First-principles data

LiPdPt₃ (P2/m, no. 10) | PBEsol | average nearest-neighbor distance around Pd (CN = 12): 2.708 Å | average nearest-neighbor distance around Li (CN = 12): 2.712 Å
Co2Ni2CuPd3 (Pmm2) | PBE | average nearest-neighbor distance around Pd (CN = 12): 2.658 Å
Fe8Co4Ni3Pd (Pmm2) | PBEsol | average nearest-neighbor distance around Pd (CN = 12): 2.554 Å
Co₂Cu₃Ni₂Pd (Pmm2, no. 25) | PBE | average nearest-neighbor distance around Pd (CN = 12): 2.608 Å
Fe2Pt2NiPd (P1) | PBE | average nearest-neighbor distance around Pd (CN = 12): 2.703 Å
Fe4Co2NiPd (Pmma) | PBEsol | average nearest-neighbor distance around Pd (CN = 12): 2.555 Å
Co₂FePd₅ (Pm, no. 6) | PBEsol | average nearest-neighbor distance around Pd (CN = 12): 2.685 Å